First-principles data

When a (10-10)-oriented film of Mn3Zr3Ge2Si (thickness ≈ 11 Å, indices referred to the ordered cell, Pb substituted for the outermost Ge) is calculated with vdW-DF2, the work function φ is 3.7 eV. We ran DFT-r2SCAN on a (10-10)-oriented hexagonal NiMn3 surface in P6_3/mmc (4.3 Å thick film) and found that its work function φ is 4.9 eV. When a (100)-oriented monoclinic Sn3TeSe3 surface in P2_1/m (8.8 Å thick film) is calculated with r²SCAN+rVV10, the work function φ is 5.1 eV. When a (100)-oriented monoclinic Zn5Pd6Fe surface in C2/m (13.0 Å thick film) is calculated with optB88-vdW, the work function φ is 4.6 eV. We ran DFT-PBEsol on a (10-10)-oriented hexagonal PdHfAs surface in P-62m (17.2 Å thick film) and found that its work function φ is 3.8 eV. When the (001) surface of La4Zn2O in I4/mmm (7.3 Å film) is calculated with DFT (LDA), the work function φ is 2.4 eV. When a (101)-oriented tetragonal Al5Rh4Ir surface in P4/mmm (11.7 Å thick film) is calculated with DFT-HSE06, the work function φ is 3.5 eV. We ran r²SCAN-L on a (110) film of MgIrZn (about 9 Å thick, with In for the outermost Mg) and found that its work function φ is 4.5 eV.